Computed values

When Immm K2PtS2(011) on F-43m GaAs(100) is calculated with r2SCAN+rVV10 with HSE06 band edges, the valence offset (film less substrate) is -1.42 eV and the conduction offset (film less substrate) is -0.326 eV.
We ran r2SCAN+rVV10 on P63/mmc Be(0001) on Fm-3m Cu(100), fit 4 and found that its work of separation is 3.44 J/m², its shortest distance across is 2.14 Å and its contact potential is 0.847 eV.
We ran r2SCAN+rVV10 on P63/mmc WSe2(0001) on P42/mnm MgF2(101) and found that its work of separation is 0.279 J/m², its shortest distance across is 3.11 Å and its interface dipole is 0.00201 eV.
We ran r2SCAN+rVV10 with HSE06 band edges on TaBO4(110)/CaGe2O5(010) and found that its valence offset (film less substrate) is 0.0202 eV and its conduction offset (film less substrate) is 0.643 eV.
We ran r2SCAN+rVV10 on BaCu2S2(001) deposited on InP(110) and found that its work of separation is 1.06 J/m², its shortest distance across is 2.22 Å and its interface dipole is 0.00459 eV.
We ran r2SCAN+rVV10 with HSE06 band edges on Ba2SnO4(001)/AgAlS2(101) and found that its valence offset (film less substrate) is -0.526 eV and its conduction offset (film less substrate) is 0.704 eV.
We ran r2SCAN+rVV10 on Cmcm ZrSi2(010) on Im-3 IrAs3(100) and found that its shortest distance across is 2.32 Å and its interface dipole is -1.63 eV.
We ran r2SCAN+rVV10 with HSE06 band edges on NaI(100)/SrMg2N2(0001) and found that its valence offset (film less substrate) is -1.93 eV and its conduction offset (film less substrate) is -0.404 eV.